DFT results

tetragonal Cs7Ag2Cl10 in #119; r²SCAN+rVV10 (remark: the magnetic order is undecided); net magnetic moment 0.04 μB/atom
delafossite CuCoO2; r²SCAN+U; net magnetic moment 0.00 μB/atom
cubic Co7Al in #229; r2SCAN meta-GGA; net magnetic moment 1.61 μB/atom
orthorhombic vanadium monoxide (VO) in #59; HSE06+D3; net magnetic moment 0.00 μB/atom
Ca2Al2Se5 in P21; r²SCAN+rVV10; net magnetic moment 0.00 μB/atom
tetragonal Cs2In3 in #139; r2SCAN meta-GGA; net magnetic moment 0.00 μB/atom
tetragonal K2ReBr2Cl4 in #87; r²SCAN+rVV10; net magnetic moment 0.00 μB/atom
orthorhombic FeTlAs in #67; r²SCAN+rVV10; net magnetic moment 0.00 μB/atom
triclinic CsAgCrO4 in #1; r2SCAN meta-GGA; net magnetic moment 0.00 μB/atom
rhombohedral Gd2Y3P4 in #166; r2SCAN meta-GGA; net magnetic moment 0.00 μB/atom
orthorhombic Na3NpO4 in #69; r2SCAN meta-GGA; net magnetic moment 0.00 μB/atom
rhombohedral Na3CuC4 in #160; r2SCAN meta-GGA; net magnetic moment 0.00 μB/atom